Simulation summary

r2SCAN+rVV10 run on WPt2Co (Cmcm) finished: theoretical VBM–CBM gap = 0.0 eV
r2SCAN+SOC run on tetragonal MgPt₅Pd₂ (I4/mmm) finished: density of electronic states g(E) within roughly 0.2 eV on either side of the Fermi level = 0.967 states/eV per atom